Task: estimate the HSE06@PBE result for chlorine at the fluorine position (Cl_F) (site 4 of 4) in Al₂F₉Ga (Cmmm) (1 of 18 replaced).
Answer: calculated largest gap near E_F 6.176 eV and calculated HOMO-LUMO energy gap ΔE_HL 6.176 eV